Calculated properties

Task: estimate the HSE06 result for Zn6Se2TeS3 (space group P1) (remark: doubtful: it includes the strain energy of another functional's geometry).
Answer: mixing enthalpy with respect to Cc Zn3SeTe2 and Cc Zn3SeS2 19.88 meV per atom

Task: estimate the HSE06 result for NaAgHgSiTe4 (space group I-4, No. 82).
Answer: average volume per atom 33 Å3/atom

Task: estimate the HSE06 result for Mg2CdHg4S7 (space group R3m, No. 160).
Answer: calculated direct band gap 1.117 eV

Q: What does PBEsol give for Cd2BiSbO6 (space group R-3, No. 148) (remark: doubtful)?
A: The conduction-band effective mass is 0.72 m_0.

Task: estimate the HSE06 result for CuVO3 (space group Cmcm, No. 63) (remark: doubtful).
Answer: calculated energy gap 1.3 eV

Q: What does rVV10 give for WV2S6 (space group R-3, No. 148)?
A: The ρ is 4.915 g/cc, the ⟨dNN⟩ is 2.388 angstrom, the lattice parameter a is 5.625 angstrom, the unit cell dimension c is 17.68 angstrom and the ⟨d⟩ from the W site to its 6 NNs is 2.428 angstrom.

Q: What does DD-r2SCANH give for BaSiTeO6 (space group P-6c2)?
A: The calculated energy gap is 6.9 eV.

Q: What does PBEsol give for KNaAu2Te2 (space group P-3m1, No. 164)?
A: The average volume per atom is 28 Å3/atom.

Q: What does r2SCAN+D3(BJ) give for 4Hb-TaS2 (space group P63/mmc, No. 194) (ε_biax = -2.25% in the (11-20) plane)?
A: The density of states within about 0.4 eV of the Fermi energy is 0.495 states/eV per atom, the strain-induced change in total energy is 8.015 meV per atom and the avg. in-plane stress (+ = tension) is -3.110 GPa.

Task: estimate the HSE06 result for HgMn4S2Te3 (space group R3m, No. 160) (keeping the HgZn4S2Te3 lattice).
Answer: magnetic moment 2.0 μB/atom

Task: estimate the revTPSS result for Ba2LaSbO6 (space group R-3, No. 148).
Answer: calculated direct band gap 4.316 eV

Task: estimate the r2SCAN result for Ca2Y6Ga3Si (space group I4mm, No. 107).
Answer: lowest optical phonon frequency at Γ (imaginary shown as negative) 49.92 cm⁻¹

Q: What does PBEsol give for ordered PtSe0.25S0.75 (space group I-42m, No. 121) (remark: doubtful)?
A: The hole eff. mass (directional harmonic avg.) is 0.384 m_0.

Q: What does PBEsol give for Cu2GaBS4 (space group I-42m)?
A: The single-crystal elastic constant C13 is 85.39 GPa, the single-crystal elastic constant C33 is 145.5 GPa, the single-crystal elastic constant C44 is 62.16 GPa, the ν (Hill average) is 0.307, the longitudinal wave speed cL in a polycrystal is 6.197 km s⁻¹ and the polycrystalline transverse sound velocity is 3.268 km s⁻¹.

Task: estimate the r2SCAN result for AgAuGa2Se4 (space group I-4, No. 82).
Answer: lattice parameter a 5.961 angstrom, unit cell dimension c 11.12 angstrom, ρ 6.393 g/cc, ⟨dNN⟩ 2.477 angstrom and average distance from Ga to its 4 nearest neighbors 2.428 angstrom

Task: estimate the r2SCAN result for TaWMo2N4 (space group P-3m1, No. 164) (at p = 3 GPa).
Answer: average volume per atom 10 Å3/atom

Task: estimate the GLLB-SC result for magnesite (MgCO3) (space group R-3c) (+0.75% biaxial strain in the (0001) plane).
Answer: conduction-band effective mass 1.76 m_0

Task: estimate the mBJ result for Cs2MgCdAs2 (space group P-4m2, No. 115).
Answer: hole eff. mass (directional harmonic avg.) 0.678 m_0

Q: What does evGW@r2SCAN give for Tl2SCl4IBr (space group I4mm) (on the lattice of Cs2SCl4IBr)?
A: The calculated energy gap is 3.6 eV.

Q: What does optB88-vdW give for CdGeBr6 (space group R-3, No. 148)?
A: The average volume per atom is 28 Å3/atom.

Task: estimate the LDA result for CdHfN2 (space group R-3m, No. 166) (ε_biax = +1.6% in the (0001) plane).
Answer: calculated energy gap 1.9 eV

Task: estimate the SG4 result for CsRbLi2S2 (space group P4mm).
Answer: single-crystal elastic constant C13 14.07 GPa, single-crystal elastic constant C33 25.86 GPa, single-crystal elastic constant C44 12.83 GPa, ν (Hill average) 0.219, longitudinal wave speed cL in a polycrystal 3.502 km s⁻¹ and polycrystalline transverse sound velocity 2.100 km s⁻¹

Task: estimate the r2SCAN result for Ag2ZnSiSe2S2 (space group C2, No. 5).
Answer: calculated energy gap 1.7 eV

Q: What does HSE06 give for MoPt2Au2 (space group P-3m1)?
A: The calculated energy gap is 0.0 eV.

Task: estimate the PBEsol+D3 result for ordered Mg0.5Zn0.5Se (space group I-42d, No. 122).
Answer: conduction-band effective mass 0.15 m_0

Task: estimate the PBEsol result for Sn2Si2CGe3 (space group Amm2, No. 38) (at p = 8 GPa).
Answer: calculated energy gap 0.0 eV

Task: estimate the WC result for MnRuRhGe (space group F-43m, No. 216).
Answer: magnetic moment 1.0 μB/atom

Task: estimate the PET-OMAD-S (machine-learned potential) result for Ta2InC (space group R3m, No. 160).
Answer: lowest optical phonon frequency at Γ (imaginary shown as negative) 84.31 cm⁻¹

Q: What does PBEsol give for MnPtCu2 (space group I4/mmm, No. 139) ([110] axis strained uniaxially by +4.5%) (remark: without LO-TO splitting)?
A: The top zone-centre optical mode is 244 cm⁻¹.

Q: What does rev-vdW-DF2 give for SnSe2 (space group R-3m)?
A: The lowest optical phonon frequency at Γ (imaginary shown as negative) is 98.70 cm⁻¹.

Task: estimate the M06-HF result for BiAs3S6 (space group P21/m, No. 11).
Answer: calculated energy gap 5.2 eV

Task: estimate the rVV10 result for ordered MoS0.25Te1.75 (space group P3m1, No. 156) ([0001] axis strained uniaxially by -2%).
Answer: lowest optical phonon frequency at Γ (imaginary shown as negative) 17.21 cm⁻¹